Calculated properties

r²SCAN+rVV10 with HSE06 band edges gives an O-on-F substitution in C₁₆H₈F₄N₂S₂ (P2₁/c) (site multiplicity 4, Wyckoff letter e, coordinates 0.17 0.05 0.11) a zero phonon line (electron capture at charge 0) of 1.98 eV, a relaxation energy (electron capture at charge 0) of 0.25 eV, a mean phonon energy (electron capture at charge 0) of 128 meV, a classical barrier to nonradiative capture (electron capture at charge 0) of 2.95 eV, an emission peak if radiative (electron capture at charge 0) of 1.73 eV and an emission width at 300 K (electron capture at charge 0) of 0.43 eV. r²SCAN with HSE06 band edges gives a Sr interstitial in Sr₂SnO₄ (Cmce) (at the chemical potential limit most favorable to the defect) (remark: further charges may be stable) a formation energy with Fermi level at valence band top (charge +2) of -2.61 eV, a formation energy with Fermi level at valence band top (charge +1) of 1.92 eV and a formation energy with Fermi level at valence band top (charge 0) of 6.50 eV.